Simulation summary

compound	symmetry	functional	remark	ΔEf [eV atom⁻¹]
BiPd2Te3	P-3m1, No. 164	r2SCAN	-	-0.32
n = 2 Ruddlesden–Popper O7Sr3Ti2	-	LDA	doubtful: it includes the strain energy of another functional's geometry	-3.54